First-principles data

GFN1-xTB (tight binding) run on WS2, free-standing 2D crystal, uniaxially strained by +4.5% along a shortest lattice vector finished: frequency of the lowest Γ-point optical mode (negative values denote imaginary frequencies) = 294.7 cm^-1
DFT-PBEsol run on rhombohedral LaLuCO in R3m, No. 160, uniaxial strain ε = +3% along [0001] finished: frequency of the lowest Γ-point optical mode (negative values denote imaginary frequencies) = 74.71 cm^-1